First-principles data

LAK gives ordered CaPb<sub>2</sub>Se<sub>1.5</sub>S<sub>1.5</sub> (Pmmm) a hole mass (harmonic mean over directions) of 0.327 m_e and a median energy of the optical transitions of 4.111 eV.

rMS-RPBEl predicts that ordered Cd<sub>0.25</sub>Zn<sub>0.75</sub>Se<sub>0.5</sub>Te<sub>0.5</sub> (P3m1) (remark: doubtful: the gap is so narrow that the bands may be inverted) has a hole mass (harmonic mean over directions) of 0.217 m_e.

r2SCAN predicts that ordered TaPtAl<sub>0.25</sub>In<sub>0.75</sub> (P-43m) has a hole mass (harmonic mean over directions) of 0.247 m_e, a shear modulus (Hill average) of 76.96 GPa, a Young's modulus (Hill average) of 201.9 GPa, an energy of mixing from TaPtAl and TaPtIn in the F-43m structure of 1.509 meV/atom, a Poisson's ratio (Hill average) of 0.312 and a longitudinal speed of sound in a polycrystal of 4.613 km/s.

TM predicts that LaSbO<sub>4</sub> (C2/c) (remark: doubtful) has a hole mass (harmonic mean over directions) of 2.010 m_e.

r2SCAN gives Sr<sub>2</sub>AlGeP (P2<sub>1</sub>/m) a hole mass (harmonic mean over directions) of 0.227 m_e.

mTASK gives ordered AlSiTe<sub>0.5</sub>Se<sub>0.5</sub> (P2/m) a hole mass (harmonic mean over directions) of 0.500 m_e.

optPBE-vdW gives CoRh<sub>3</sub>As<sub>4</sub>P<sub>4</sub> (P1) a hole mass (harmonic mean over directions) of 0.237 m_e and a median energy of the optical transitions of 2.741 eV.

r2SCAN+D3(BJ) predicts that a sheet of ScOBr (Pmmn) (3 layers) has a hole mass (harmonic mean over directions) of 1.128 m_e.